Simulation summary

| crystal | space group | system | method | remark | result |
|---|---|---|---|---|---|
| gas-phase dissociative ionization e⁻ + Mg(EtCp)(NH2) → Mg(NH2)⁺ + EtCp + 2 e⁻ | - | - | PBE0-D3(BJ)//ωB97X-D3(BJ) | not checked against measurements | thermochemical reaction threshold ΔE(0 K) 10.56 eV |
| SiO2 on (110)-oriented Si | - | Si atom (bonded to 1 H at 1.55 Å, 1 O at 1.73 Å and 3 Si at 2.41 to 2.46 Å; bonded to the added H; 0.6 Å into the Si from the interface) at interstitial H (charge -1; 0.3 Å into the Si from the interface) in a stack | r2SCAN ΔSCF on HSE06 geometries | atoms' shifts narrowly missed their lab check; one small model of the interface; the frozen core made Si's shifts 12% too large in test molecules | change in the same atom's Si 2p binding energy on introducing the defect -0.83 eV |
| amorphous indium-gallium oxide (1:1 In:Ga) | - | In atom (bonded to 5 O; 3.96 Å from the defect) at interstitial H (charge -1; as H on metal; nearest metals In at 1.8 Å, Ga at 2.9 Å, Ga at 3.0 Å, Ga at 3.2 Å and Ga at 3.3 Å) | LAK on r2SCAN geometries | such values missed their lab check, which had only other elements; a learned potential made the glass; usually not the lowest form at this charge | ¹¹⁵In quadrupolar coupling constant C_Q 301 MHz |
| exit-channel complex of the gas-phase SiCl3CH2CH3 + Zn(C2H5)2 → SiCl2(CH2CH3)2 + Zn(C2H5)Cl ligand exchange | - | spin singlet | ωB97X-D3(BJ) | - | S_rel (298 K, 1 bar, separated reactants as zero) -177.6 J/(mol K); net Hirshfeld charge on the first reactant moiety -0.16 e |
| hexagonal boron nitride | - | substitutional magnesium on the boron site, overall spin moment 2 μB when the defect charge is +1, 1 μB when it is 0 | HISS | it has rearranged away from the named sites; this method missed its lab check | (1+/0) level relative to the valence band maximum 1.26 eV; (1+/0) level's depth below the conduction band minimum 5.00 eV |
| N-on-O substitution near the SiO2/polar Al0.25Ga0.75N interfaces | - | interface 2, Al0.25Ga0.75N (000-1) (N face)/amorphous SiO2, d = 1.2 Å into the SiO2, site bonded to 2 Si atoms | HISS | one site in one model; includes a wider rearrangement of the stack; not converged with the cell's size; the same calculation in HSE06 missed its lab check | Hubbard U of the defect level, U_eff, with q = +2 as the middle charge state 1.27 eV; Hubbard U of the defect level, U_eff, with q = +1 as the middle charge state 2.32 eV; Hubbard U of the defect level, U_eff, with q = 0 as the middle charge state -0.95 eV |
| Si,Ti-codoped polar orthorhombic HfO2 (Pca2₁) with 6.25% Si and 6.25% Ti on the cation sites | - | no applied stress, Hf28Si2Ti2O64 quasirandom supercell (one configuration), homogeneous reversal via polar-spacer layer interchange | HSE06 on r2SCAN+rVV10 geometries | not checked against measurements; the polar phase is strongly distorted; may be too low, as this method's own top may lie elsewhere | switching barrier Eb 1.7 meV per formula unit |
| the aqueous cleavage of the Si-Si bond of Si(SiH3)(OH)2-SiH3 (a cluster model of silicon) by HF | - | 1 further explicit water, etchant at 1 mol/L, associative path | PBE0-D3(BJ)/SMD//B3LYP-D4 | this method missed its lab check | Gibbs free energy of association of the separated reactants into the reactant complex at 25 °C 17.9 kJ/mol; Gibbs free energy of the first transition state (Si-F bond formation and 2 H transfers) relative to the separated reactants at 25 °C 76.7 kJ/mol; ΔG(separated reactants → intermediate adduct) at 25 °C 57.1 kJ/mol; G_TS2 − ΣG(isolated reactants) at 25 °C (cleavage of the Si–Si bond and transfer of H) 93.6 kJ/mol; free energy of the product complex with respect to the isolated reactants at 25 °C -95.9 kJ/mol |
| Si3H8* → SiH3SiHSiH3* + H* step on Si-terminated CoSi2(111) at an N,N'-diisopropylacetamidinate (iPr-amd) precoverage of 1.3 nm⁻² | - | 1.49 nm² cell, iPr-amd: N,N'-diisopropylacetamidinate | r2SCAN+rVV10//rev-vdW-DF2 | not checked against measurements; an adsorbed state may be short-lived | energy change of the surface reaction, each species adsorbed on its own -1.22 eV |
| aqueous cleavage of the Si-O bond of Si(OH)3-OC2H5 (a cluster model of deposited SiO2) by water (helped by H3PO4) | - | 3 added explicit waters, c(etchant) = 1 mol/L, along the associative path | r2SCAN-D4/SMD//B3LYP-D4 | this method missed its lab check | Gibbs free energy of association of the separated reactants into the reactant complex at 25 °C 9.8 kJ/mol; Gibbs free energy at 25 °C of adduct intermediate Int1 referenced to the infinitely separated reactants 58.6 kJ/mol; G(TS2) − G(separated reactants) for H transfer at 25 °C 53.3 kJ/mol; second-intermediate free energy referenced to the free reactants (adduct, 25 °C) 60.7 kJ/mol; free energy of the product complex with respect to the isolated reactants at 25 °C -1.3 kJ/mol |
| P21/c monoclinic phase of Hf0.5Zr0.5O2 with Eu dopants at 12.5% of cation sites and charge-neutralizing O vacancies at 3.12% of sites | - | fully relaxed Hf14Zr14Eu4O62 supercell, one special quasi-random structure | r2SCAN+rVV10 | - | lattice angle β 98.7 deg; volume per cation site 35.54 Å³ |
| hydroxylated anatase TiO2(001) surface (4.7 terminal OH/nm²) | - | C atom (in C3H8O2Ti; bonded to 3 H and C; one of 2 alike) of the adsorbed product of the step (O)2Ti(OiPr)2* + H2O → (O)2Ti(OH)(OiPr)* + iPrOH (earlier: Ti(OiPr)4 binds at O-H and loses OiPr as iPrOH, then the grafted group loses OiPr as iPrOH to another O-H), adsorbate coverage of 0.78 per nm² | PBEsol ΔSCF on r2SCAN+rVV10 geometries | its lab check passed, but had no case like this; the real surface's full reconstruction is left out; the product may have lower forms | binding energy Eb of the carbon 1s level with respect to the vacuum level of the surface without adsorbates (calibrated to one measured line) 289.80 eV |
| CH3 adsorbed on Si-terminated C54-TiSi2(111) precovered with 3.9 (Cp) per nm² | - | lateral cell area: 1.82 nm² | rev-vdW-DF2 | the layer has a lower arrangement that the search missed | shortest adsorbate-to-substrate C–Si bond distance 1.93 Å; C–H bond length in the adsorbate 1.10 Å |
| V_O near the SiO2/4H-SiC(1-100) interface | - | 3.1 Å into the amorphous SiO2 from interface 1, at a site bonded to 2 Si, Fermi level at the VBM of 4H-SiC, against O2 molecules | HISS | one site in one model; not checked against measurements | defect formation energy E_f for q = 0 6.15 eV |
| isolated Ni adatom at the B-type step (triangular microfacet) on Rh(111) | - | - | transition-state theory on PBEsol | the same calculation in r2SCAN+rVV10 missed its lab check on barriers; only a scale, as the barrier is under 3 kT | adatom jump rate per path on the terrace at 400 °C 1.2e+11 s⁻¹ |
| wurtzite AlN | P63mc | interstitial Al, net spin 1 μB at charge 0 and 0 μB at charge -1, in a metastable form at charge -1 | HISS | such values missed their lab check | luminescence band width at 0 K for capture of a hole by the defect with charge -1 0.56 eV |
| bare monoclinic HfO2(-111) | - | surface O atom (bonded to 2 Hf, and to Br of the adsorbate; 0.1 Å above the adsorbate-free surface's top heavy atom) beside reacted Br2 (split into Br (on Hf) and Br (on O)), coverage 0.76 per nm² | HSE06 ΔSCF on r2SCAN+rVV10 geometries | its lab check passed, but had no case like this; other products may be lower; less sure, as electrons probably drifted into a level that the hole pulls down | binding energy Eb of the oxygen 1s level with respect to the vacuum level of the surface without adsorbates (calibrated to one measured line) 537.10 eV; O 1s BE shift from the substrate signal 1.61 eV |
| the reaction Ru(CO)4* → Ru(CO)3* + CO* on Ru(0001) precovered with 7.9 NH per nm² | - | 1.02 nm² cell | r2SCAN+rVV10//rev-vdW-DF2 | the same calculation in rev-vdW-DF2 missed its lab check on clean surfaces' barriers; the layer rearranges into a higher form than its reference, and a lower one may exist | Ea,app (from the gas-phase reactant) -3.96 eV |
| gas-phase proton-transfer reaction W(CH3O)2Cl3 + CH3OH → W(CH3O)3Cl2 + HCl | - | - | ωB97M-V on a saddle from the learned potential OrbMol-v2 | not checked against measurements; DFT didn't confirm this saddle; strong spin-orbit coupling is left out | electronic energy of the doublet transition state relative to the separated reactants -11.8 kJ/mol |
| bare monoclinic ZrO2(001) | - | C atom (in C2H5O; bonded to 3 H and C) of reacted EtOH (split into C2H5O (on Zr) and H (on O)), coverage 0.93 per nm² | r2SCAN on r2SCAN+rVV10 geometries | the surface is metastable, as it has a lower form; other products may be lower | net Bader charge of the carbon atom in the ground state 0.00 e; Bader charge on C in the core-hole state, including the charge of the hole -1.12 e; Bader electrons gained by the adsorbate upon core-hole creation (overestimates the charge transfer) 0.13 |
| the reaction CH3CH2CH3* → CH3CHCH3* + H* on Ni/Si-terminated NiSi(010) (axes b < a < c) | - | - | RPBE//rev-vdW-DF2 | the reactant is unbound in this method, so this means little | activation energy (Ea) relative to the adsorbed reactant state 1.54 eV |
| α-quartz GeO2 | P3121 | Si on Ge's site next to Si on Ge's site, charge 0, C1 symmetry, local vibrational mode: the 7th highest of 16, shared by the defect's Si and Si, in a phonon gap | r2SCAN | - | fraction of the mode's kinetic energy on an O atom 1.63 Å from the defect's Si (2nd largest fraction among 3 such atoms) 0.02; mode kinetic energy fraction on O at 1.63 Å from the defect Si atom (3rd highest value among 3 such neighbors) 0.02; polar angle θ of the displacement relative to c (one Si of the two in the defect) 42 deg |
| amorphous indium-zinc oxide (2:1 In:Zn) | - | O atom (bonded to 3 In and 1 Zn; 2.87 Å from the defect) at an O vacancy (charge 0; the missing O was bonded to 4 In; nearest metals In at 2.0 Å, In at 2.0 Å, In at 2.5 Å, In at 2.6 Å and In at 3.3 Å) | r2SCAN | not checked against measurements; a learned potential made the glass; it may ionize in a larger cell; includes a lasting rearrangement of the glass; with the core hole its sign may differ | initial-state contribution to the O 1s binding energy shift from the average over O atoms in the defect-free film 0.16 eV; change in the atom's initial-state O 1s binding energy on introducing the defect 0.31 eV |
| polar orthorhombic (Pca21) ZrO2 with Si on 3.12% of the cation sites and Sn on 3.12% of the cation sites | - | stress-free, one quasi-random Zr30SiSnO64 cell, uniform polarization reversal with oxygen crossing the cation planes, through Pbcm | r2SCAN | the same calculation in r2SCAN+rVV10 missed its lab check; real films switch at far lower fields | Ec (intrinsic, max. path slope, forward) 16.6 MV/cm; intrinsic coercive field from the maximum slope of the switching path, backward 17.4 MV/cm |